First-principles data

[PET-MAD-S 1.6+D3(BJ) (machine-learned potential)] Ta₃Nb₃As₃Sb₂P [C2, monoclinic], -1.5% (001) biaxial strain: lowest optical phonon at the zone centre (negative if imaginary) = 84.38 cm⁻¹
[HSE06 hybrid DFT] In₂Ti₂O₇ [C2/m, monoclinic], -3% (001) biaxial strain: lowest optical phonon at the zone centre (negative if imaginary) = 94.68 cm⁻¹